Calculated properties

At the DFT (LDA) level, antipolar orthorhombic (Pbca) ZrO2 with La on 12.5% of the cation sites and compensating vacancies on 3.12% of the O sites, with the dopants filling adjacent cation planes in turn, normal to the polar phase's a axis (stress-free, Zr28La4O62 cell) (remark: not checked against measurements) shows a shortest edge of the pseudocubic cell of 5.053 Å, a middle edge of the pseudocubic cell of 5.108 Å and a longest edge of the pseudocubic cell of 5.267 Å.